Formula  Space group  Case  Functional  Result
alpha-quartz SiO2  P3221  Zr on Si's site next to a vacancy of Si, charge -1, spin 1/2, about C1 symmetry  DD-PBE0 on HSE06 geometries  summed spin population Σρ(O) 1.00 electrons; summed spin population Σρ(Si) 0.00 electrons; summed spin population Σρ(Zr) 0.00 electrons
wurtzite ZnO  -  Ru(Zn), charge +1, spin 5/2, about C3v symmetry  HSE06  summed spin population Σρ(O) 1.13 electrons; summed spin population Σρ(Ru) 3.79 electrons; summed spin population Σρ(Zn) 0.08 electrons